DFT results

HSE06 run on B-Nb2O5 (space group C2/c), Au on Nb's site finished: distance from the Au atom to its nearest neighbour, O (charge +4) = 1.90 Å, displacement of the Au atom from the lattice site (charge +4) = 0.39 Å, distance from the Au atom to its nearest neighbour, O (charge +3) = 1.94 Å, displacement of the Au atom from the lattice site (charge +3) = 0.33 Å, distance from the Au atom to its nearest neighbour, O (charge +2) = 1.96 Å, displacement of the Au atom from the lattice site (charge +2) = 0.27 Å
r2SCAN run on HfSiO4 (space group I41/amd), interstitial Au finished: distance from the Au atom to its nearest neighbour, O (charge +3) = 1.96 Å, distance from the Au atom to its nearest neighbour, O (charge +2) = 2.02 Å, distance from the Au atom to its nearest neighbour, O (charge +1) = 2.03 Å, distance from the Au atom to its nearest neighbour, Si (charge -1) = 2.25 Å
DD-RSH-CAM run on PbZrO3 (space group Pbam), Au on Zr's site (remark: this charge state isn't settled) finished: distance from the Au atom to its nearest neighbour, O (charge -4) = 2.18 Å, displacement of the Au atom from the lattice site (charge -4) = 1.29 Å